First-principles data

polar o-phase (Pca21) Hf0.5Zr0.5O2 (111) film with 5 layers of metal ions and vacuum on both sides, polar axis c, Hf and Zr in alternate planes, 1×2 cell, with 3 × (OH⁻ added on the positive face and H⁺ added on the negative face) per 91 Å² cell
functional: r2SCAN+rVV10
remark: not checked against measurements; includes the effect of the field from its faces' net charge
surface excess stress per side of the slab, parallel to the 7.14 Å cell axis (negative if compressive): 4.79 N/m
surface excess stress per side of the slab, at right angles to the 7.14 Å cell axis (negative if compressive): 3.20 N/m
abs. excess shear stress (per face, along the 7.14 Å cell axis): 0.18 N/m